We ran PBEsol+DMFT on a manganese-for-chromium substitution (Mn_{Cr}) in CrPt₇ (Fm3̄m, #225) (1 of 4 replaced) and found that its largest lasting moment of a d shell in the paramagnet is 4.098 μB and its largest instantaneous moment of a d shell is 4.186 μB.
We ran DFT (r2SCAN) on a bismuth-for-selenium substitution (Bi_{Se}) in Ag₃NO₃Se (R3c, #161) (1 of 4 replaced) and found that its net spin moment of the cell is 0.999 μB and its largest spin moment on one atom is 0.134 μB.
When PdPtSn₄ (P4/mmm, #123) is calculated with DFT (r2SCAN), the density of states within about 0.4 eV of the Fermi level is 0.400 states/eV per atom and the energy of mixing from PtSn2 and PdSn2 in the Fm-3m structure is 4.307 meV/atom.
When a neutral Au vacancy in SrLaAuSTe2 (Cmcm) (36-atom cell, from the pure elements) is calculated with PET-OMat-S+D3(BJ) (machine-learned potential), the formation energy is 0.25 eV.